Simulation summary

Crystal; Functional; Remark; Distance to the nearest N atom (at the easiest hop's saddle) [Å]; Height above the clean surface's outermost atom (at the easiest hop's saddle) [Å]; Bader charge (at the easiest hop's saddle) [e]; Magnitude of its Hirshfeld spin moment (at the easiest hop's saddle) [μB]
a single Mg adatom on TiN(111), with a full layer of NH in the places of the next N; r2SCAN+rVV10; an idealized termination; 2.08; 0.49; 0.98; 0.69
a single W adatom on Pt(111) with a quarter monolayer of N; r2SCAN+rVV10; "the program warned about an electronic state; the added element's arrangement is assumed"; 1.92; 0.50; 1.69; 0.00